Calculated properties

r²SCAN+U run on Sr2NiIrO6 (space group C2/m, #12) finished: density ρ = 7.12 g/cm^3, formation energy ΔEcp relative to the most competing phases = -39 meV atom⁻¹